[GLLB-SC] monoclinic ordered Hf0.5Ti0.5GeO4 (space group C2/m), (010) plane strained biaxially by +2%, remaining dimensions unchanged: calculated smallest direct gap = 3.397 eV
[PET-MAD-S 1.6 (machine-learned potential)] hexagonal AgCuAl2 (space group P-6m2), ε_biax = -0.5% in the (0001) plane (remark: without LO-TO splitting): highest zone-center phonon = 288 cm⁻¹
[r2SCAN+rVV10] A15 Nb3Au, -3% [111] uniaxial strain (remark: doubtful: the average over energy may be far from the value at the Fermi level itself, and can even change the other way): density of states within about 0.2 eV of the Fermi level = 1.354 states/eV per atom
[SevenNet-0 (machine-learned potential)] tetragonal CoCuAl2 (space group P4/mmm) (remark: doubtful: it relaxed to a cell whose proportions differ from the given one's by over 8%): formation energy = -0.43 eV per atom
[r²SCAN] In2GaAs2Sb (space group Cm), +0.8% biaxial strain in the (100) plane: calculated band gap = 0.00 eV
[PBEsol] tetragonal LaNiBN (space group P4/nmm), ε_biax = +3% in the (100) plane: density of states within about 0.2 eV of the Fermi level = 0.435 states/eV per atom, energy relative to the unstrained cell = 14.03 meV/atom, mean in-plane stress, positive in tension = 5.722 GPa
[r²SCAN] cubic YPtBi (space group F-43m) (remark: without LO-TO splitting): highest zone-center phonon = 162 cm⁻¹
[PBEsol] orthorhombic ordered Ba0.5Sr0.5RuO3 (space group Amm2), ε_biax = -1.2% in the (001) plane: lattice constant a = 7.360 Å, lattice constant b = 3.201 Å, lattice constant c = 10.41 Å, density = 7.084 g/cm³, mean distance to the nearest neighbour = 2.098 Å, shortest distance from Sr to its first shell of neighbours = 2.527 Å
[PBE+D3(BJ)] BiI3 (space group P-3), +2.4% biaxial strain in the (0001) plane: strain normal to the (0001) plane = -0.896 %
[PBE] half-Heusler ZrPtGe (space group F-43m), on the lattice of TiPtGe (remark: without LO-TO splitting): highest zone-center phonon = 247 cm⁻¹
[r²SCAN] orthorhombic Ti2N2O (space group Cmc2_1): shear modulus (Hill average) = 31.02 GPa, Young's modulus (Hill average) = 83.98 GPa, Poisson's ratio (Hill average) = 0.354, longitudinal speed of sound in a polycrystal = 6.950 km/s, transverse speed of sound in a polycrystal = 3.306 km/s
[PBEsol] trigonal Sn3SeTe2 (space group P-3m1), constrained to the Pb3SeTe2 lattice: shear modulus (Hill average) = 26.34 GPa, Young's modulus (Hill average) = 63.30 GPa, elastic constant C11 = 68.70 GPa, elastic constant C12 = 14.62 GPa, elastic constant C13 = 23.60 GPa, elastic constant C33 = 57.38 GPa